First-principles data

Formula & Space group & System & Theory & Calculated band gap [eV] \\
\hline
ScMn$_{2}$Ga$_{5}$ & #139 & AFM, alternating (100) planes & r2SCAN meta-GGA & 0.00 \\
Mg$_{2}$MoO$_{5}$ & #63 & - & vdW-DF & 1.74 \\
Sc$_{4}$CoCu$_{3}$ & #123 & - & HSE06 hybrid DFT & 0.00 \\
alpha-YPS & #2 & uniaxial ε_[001] = +1%, ε$_{⊥}$ = 0 & optB88-vdW & 4.83 \\